Calculated properties

Q: What does PET-OMat-S (machine-learned potential) give for tetragonal potassium niobium oxide (space group P4mm, #99) (biaxial ε∥ = -1.6%, (001) plane)?
A: The E_strained − E_unstrained is 3.683 meV atom⁻¹ and the average in-plane stress (tensile positive) is -0.518 GPa.

Task: estimate the PBEsol result for orthorhombic ordered Zr0.75Hf0.25O2 (space group Pmm2, #25) (+1.5% axial strain in the [100] direction).
Answer: E_strained − E_unstrained 1.716 meV atom⁻¹ and uniaxial stress (+ tensile, − compressive) 3.487 GPa

Task: estimate the PET-OMat-S (machine-learned potential) result for orthorhombic Mn3CuZn4 (space group Cmmm, #65) ([010]–[001] shear strain: +3.6%).
Answer: E_strained − E_unstrained 2.706 meV atom⁻¹ and shear stress σs 1.782 GPa

Task: estimate the CHGNet 0.3.0 (machine-learned potential) result for dolomite-type CaB2SnO6 (biaxial ε∥ = -1%, (10-10) plane).
Answer: E_strained − E_unstrained 1.105 meV atom⁻¹ and average in-plane stress (tensile positive) -1.562 GPa

Q: What does LAK give for hexagonal yttrium scandate (space group P63/mmc, #194) (biaxial ε∥ = +1.5%, (0001) plane)?
A: The E_strained − E_unstrained is 5.227 meV atom⁻¹ and the average in-plane stress (tensile positive) is 4.227 GPa.

Q: What does MACE-MPA-0 (machine-learned potential) give for trigonal ScInAlN3 (space group P3m1, #156) (biaxial ε∥ = -1.5%, (10-10) plane)?
A: The E_strained − E_unstrained is 6.325 meV atom⁻¹ and the average in-plane stress (tensile positive) is -6.298 GPa.

Q: What does PET-OMat-S (machine-learned potential) give for TaGe2 (space group P6222) (-1.5% uniaxial strain along [0001])?
A: The E_strained − E_unstrained is 3.399 meV atom⁻¹ and the uniaxial stress (+ tensile, − compressive) is -4.377 GPa.

Task: estimate the PBE+D3(BJ) result for tetragonal ordered AlP0.8As0.2 (space group I-4, #82) (+2.4% axial strain in the [001] direction).
Answer: E_strained − E_unstrained 3.131 meV atom⁻¹ and uniaxial stress (+ tensile, − compressive) 2.088 GPa

Q: What does PET-OMat-S (machine-learned potential) give for monoclinic InGa2N3 (space group Cm, #8) (biaxial ε∥ = -3%, (001) plane)?
A: The E_strained − E_unstrained is 25.28 meV atom⁻¹ and the average in-plane stress (tensile positive) is -10.71 GPa.

Task: estimate the MACE-MPA-0 (machine-learned potential) result for trigonal PdNiIn3 (space group P3m1, #156) (+0.75% axial strain in the [11-20] direction).
Answer: E_strained − E_unstrained 0.317 meV atom⁻¹ and uniaxial stress (+ tensile, − compressive) 0.697 GPa

Q: What does PBEsol give for rhombohedral ordered GaAs0.6Sb0.4 (space group R3m, #160) (biaxial ε∥ = +2.4%, (11-20) plane)?
A: The E_strained − E_unstrained is 10.00 meV atom⁻¹ and the average in-plane stress (tensile positive) is 2.804 GPa.

Q: What does MEAM (force field) give for gamma titanium aluminide (biaxial ε∥ = -2.4%, (100) plane)?
A: The E_strained − E_unstrained is 14.08 meV atom⁻¹ and the average in-plane stress (tensile positive) is -5.576 GPa.

Task: estimate the CHGNet 0.3.0 (machine-learned potential) result for rhombohedral SnSi6C7 (space group R3m, #160) ([0001]–[1-100] shear strain: +6.75%).
Answer: E_strained − E_unstrained 9.322 meV atom⁻¹ and shear stress σs 3.865 GPa

Q: What does GFN1-xTB (tight binding) give for wurtzite InN (space group P63mc) (+0.75% shear strain between [11-20] and [0001])?
A: The E_strained − E_unstrained is 0.070 meV atom⁻¹ and the shear stress σs is 0.173 GPa.

Task: estimate the PBEsol result for monoclinic ZrNbRu2Si2 (space group Pm, #6) (biaxial ε∥ = +2%, (010) plane) (remark: doubtful).
Answer: E_strained − E_unstrained 9.305 meV atom⁻¹

Task: estimate the r²SCAN+D3(BJ) result for InGaPAs (space group P3m1) (+2% biaxial strain in the (0001) plane).
Answer: E_strained − E_unstrained 8.810 meV atom⁻¹ and average in-plane stress (tensile positive) 2.894 GPa

Q: What does r2SCAN give for CaCo2O4 (space group Pnma) (+1% uniaxial strain along [100], other dimensions held)?
A: The E_strained − E_unstrained is 0.865 meV atom⁻¹ and the uniaxial stress (+ tensile, − compressive) is 3.453 GPa.

Q: What does PET-MAD-S 1.6 (machine-learned potential) give for monoclinic InGaAlN3 (space group Cm, #8) (-2.4% axial strain in the [100] direction)?
A: The E_strained − E_unstrained is 5.857 meV atom⁻¹ and the uniaxial stress (+ tensile, − compressive) is -6.291 GPa.

Q: What does PBE give for tetragonal PbTiO3 (space group P4mm) (-1.5% uniaxial strain along [001])?
A: The E_strained − E_unstrained is 0.436 meV atom⁻¹ and the uniaxial stress (+ tensile, − compressive) is -0.401 GPa.

Task: estimate the PBE result for tetragonal KMgBi (space group P4/nmm, #129) ([100]–[001] shear strain: +2.25%).
Answer: E_strained − E_unstrained 0.532 meV atom⁻¹ and shear stress σs 0.221 GPa

Task: estimate the LDA result for hexagonal ordered In0.75Ga0.25N (space group P63mc, #186) (biaxial ε∥ = +1%, (10-10) plane).
Answer: E_strained − E_unstrained 2.168 meV atom⁻¹ and average in-plane stress (tensile positive) 2.654 GPa

Task: estimate the PET-MAD-S 1.6 (machine-learned potential) result for trigonal ordered Ga0.5Al0.5N (space group P3m1, #156) (under biaxial strain of +2% in the (0001) plane, other dimensions fixed).
Answer: E_strained − E_unstrained 12.64 meV atom⁻¹ and average in-plane stress (tensile positive) 8.927 GPa

Q: What does PBEsol give for trirutile-type lithium hexafluorotitanate (biaxial ε∥ = -4.5%, (001) plane) (remark: doubtful)?
A: The E_strained − E_unstrained is 17.87 meV atom⁻¹.

Q: What does PBE+D3(BJ) give for WSeTe (space group P63mc) (-0.75% biaxial strain in the (0001) plane)?
A: The E_strained − E_unstrained is 1.520 meV atom⁻¹ and the average in-plane stress (tensile positive) is -1.502 GPa.

Task: estimate the PET-OMat-S (machine-learned potential) result for monoclinic Fe2GaP (space group P21, #4) (biaxial ε∥ = +4.5%, (001) plane).
Answer: E_strained − E_unstrained 29.55 meV atom⁻¹ and average in-plane stress (tensile positive) 8.173 GPa

Q: What does rigid-ion Morse (force field) give for tetragonal ordered Mg0.5Zn0.5O (space group P4/mmm, #123) (+2% axial strain in the [100] direction)?
A: The E_strained − E_unstrained is 2.993 meV atom⁻¹ and the uniaxial stress (+ tensile, − compressive) is 5.083 GPa.

Q: What does r2SCAN give for rhombohedral Y2CdP2Br2 (space group R3m, #160) (biaxial ε∥ = +0.75%, (0001) plane)?
A: The E_strained − E_unstrained is 0.831 meV atom⁻¹ and the average in-plane stress (tensile positive) is 0.671 GPa.

Q: What does PBE give for tetragonal W2AuAl5 (space group P4/mmm, #123) (under biaxial strain of +1.5% in the (001) plane, other dimensions fixed)?
A: The E_strained − E_unstrained is 8.324 meV atom⁻¹ and the average in-plane stress (tensile positive) is 5.526 GPa.

Q: What does PBEsol give for zabuyelite (lithium carbonate) (space group C2/c, #15) (biaxial ε∥ = +2.4%, (001) plane)?
A: The E_strained − E_unstrained is 3.774 meV atom⁻¹ and the average in-plane stress (tensile positive) is 2.808 GPa.

Q: What does PET-MAD-S 1.6 (machine-learned potential) give for LuCu4Al8 (space group I4/mmm) (+1% biaxial strain in the (001) plane)?
A: The E_strained − E_unstrained is 1.882 meV atom⁻¹ and the average in-plane stress (tensile positive) is 2.024 GPa.

Q: What does r2SCAN give for shandite (Ni3Pb2S2) (biaxial ε∥ = +1.5%, (0001) plane)?
A: The E_strained − E_unstrained is 2.357 meV atom⁻¹ and the average in-plane stress (tensile positive) is 1.508 GPa.

Task: estimate the r2SCAN result for trigonal YLuO3 (space group P3m1, #156) (uniaxial ε_[0001] = +2.4%, ε⊥ = 0).
Answer: E_strained − E_unstrained 4.072 meV atom⁻¹ and uniaxial stress (+ tensile, − compressive) 4.408 GPa